Simulation summary

ωB97M-V//ωB97X-D3(BJ) predicts that gaseous Zr(OMe)4(PH3) (name: tetramethoxo(phosphine)zirconium) (remark: the ion is at best metastable) has a Zr 4d share of the extra electron's orbital in the relaxed anion of 35 %, a H 1s share of the extra electron's orbital in the relaxed anion of 22 %, a P 3p share of the extra electron's orbital in the relaxed anion of 16 %, a Zr 5s share of the extra electron's orbital in the relaxed anion of 6 %, a O 2p share of the extra electron's orbital in the relaxed anion of 5 % and a share of the extra electron's orbital in the relaxed anion that lies outside the free atoms' occupied shells of 14 %.